Computed values

Q: What does PBEsol on rescaled r2SCAN geometries give for brittle cleavage along a (111) sheet of Mo solutes occupying Ir lattice sites in Ir (Fm-3m, cubic) (Mo coverage 3.91 atoms nm⁻² or 1 per 4 primitive 1×1 cells, no net cell charge, cleavage through a 2.22 Å interlayer gap) (remark: the same calculation in r2SCAN missed its lab check)?
A: The change in the relaxed work of separation per Mo atom (its segregation energy from the crystal to the new surface, negative if it embrittles) is 0.38 eV and the relative change in the relaxed work of separation (from the pure crystal's) is 4.4 %.